1. (20$\bar{1}$) monoclinic TlCr$_{3}$S$_{5}$ surface in C2/m: band alignment (HSE06, as a correction to r2SCAN+rVV10) (remark: about 0.5 eV less on a face of like energy) conduction-band discontinuity with respect to CdTe (HSE06 hybrid functional, lowest-energy surface) 0.45 eV
2. (001) tetragonal NaZnAs surface in P4/nmm, against: CdTe: band alignment (HSE06, as a correction to r2SCAN+rVV10) conduction-band discontinuity with respect to CdTe (HSE06 hybrid functional, lowest-energy surface) 2.81 eV, HSE06 valence band offset (hole barrier) from CdTe at the most stable surface -3.08 eV, HSE06 limiting barrier height for carriers from CdTe -3.08 eV
3. (11$\bar{2}$0) rhombohedral Mg$_{3}$MoO$_{6}$ surface in R$\bar{3}$: band alignment (HSE06, as a correction to r2SCAN+rVV10) (remark: from the mean of two faces 0.6 eV apart; about 0.7 eV more on a face of like energy) conduction-band discontinuity with respect to CdTe (HSE06 hybrid functional, lowest-energy surface) 0.46 eV